First-principles data

Formula	System	Functional	Remark	Result
an N vacancy near the interface of Si3N4 on Si(001)	0.5 Å into the Si from interface 2, at a site bonded to 3 Si	HISS	one site in one model; the carrier is trapped on other atoms nearby; its rebonding leaves an atom further out short of a bond; the same calculation in HSE06 missed its lab check	E_t − E_v (+1/0), Si 0.11 eV
O vacancy with added H near the HfO2/Si(001) interface	a-HfO2, 1.1 Å from interface 1 = upper Si(001) surface in contact with HfO2	HSE06 hybrid DFT	one site in one model; includes a wider rearrangement of the stack; its depth differs with its charge; this method missed its lab check	E_t − E_v (+1/-1), Si 1.06 eV
O interstitial near the interfaces of HfO2 on SiO2 on Si(001)	0.9 Å into the amorphous HfO2 from interface 2, the first interface of SiO2 with HfO2, bonded to 1 Hf + 1 O + 1 Si at charge 0, bonded to 1 Hf + 2 Si at charge -2	HSE06 hybrid DFT	one site in one model; one charge is only metastable; includes a wider rearrangement of the stack; the defect moves or rebonds away from this site; not converged with the cell's size; its depth differs with its charge; this method missed its lab check	E_t − E_v (0/-1), Si -0.36 eV; trap level depth E_c − E_t for the 0/-1 transition, relative to E_c of silicon 1.48 eV; (0/-1) charge transition level above the a-SiO2 VBM 3.14 eV; CTL (0/-1) depth below the a-SiO2 CBM 4.33 eV; (0/-1) charge transition level above the a-HfO2 VBM 2.84 eV; CTL (0/-1) depth below the a-HfO2 CBM 2.72 eV
oxygen vacancy (V_O) in the vicinity of the Al2O3/Si(001) interface	5.3 Å inside the a-Al2O3 layer, measured from interface 2 at the lower Si (001) face, site with 3 Al neighbours	TASK	one site in one model; one charge is only metastable; includes a wider rearrangement of the stack; not converged with the cell's size; a lower structure may be missing; the same calculation in HSE06 missed its lab check	E_t − E_v (+2/+1), Si 1.35 eV
normal Si–Si bond carrying an added Cl atom close to the Si(001)/Si4O5N2 interface	z = 1.0 Å into Si, with z = 0 at interface 1	TASK	one site in one model; a metastable level in HSE06; the defect moves or rebonds away from this site; its rebonding leaves an atom further out short of a bond; the same calculation in HSE06 missed its lab check	E_t − E_v (+1/0), Si 0.40 eV
interstitial O near the interface of SiO2 on Si(110)	3.2 Å into the amorphous SiO2 from interface 1, bonded to 2 Si at charge 0, bonded to 1 H + 1 Si at charge -2	HISS	one site in one model; one charge is only metastable; its rebonding leaves an atom further out short of a bond; the defect moves or rebonds away from this site; not converged with the cell's size; the same calculation in HSE06 missed its lab check	E_t − E_v (0/-2), Si 1.81 eV; E_t − E_v (-1/-2), Si 1.56 eV
interstitial H near the interface of pseudomorphic Si on Si0.75Ge0.25(001)	4.1 Å into the Si from interface 1, bonded to 2 Si at charge +1, bonded to 1 Si at charge -1	HSE06 hybrid DFT	one site in one model; a metastable level; this method missed its lab check	E_t − E_v (0/-1), Si 0.64 eV; trap level depth E_c − E_t for the 0/-1 transition, relative to E_c of silicon 0.34 eV
Si vacancy near the Si2N2O/Si(001) interface	Si side of interface 1, 5.2 Å in, site bound to 4 Si	TASK	one site in one model; one charge is only metastable; the same calculation in HSE06 missed its lab check	E_t − E_v (+2/0), Si -0.49 eV